Computed values

formula  case  method  remark  C_Q(¹⁷O) [MHz]
InGaZnO₄ (amorphous, quench rate = 3 K/ps)  O atom (bonded to 1 In and 2 Ga at 1.84 to 2.19 Å), pristine, quenched model 2  r²SCAN with semicore states  such values missed their lab check; a learned potential made the glass  5.37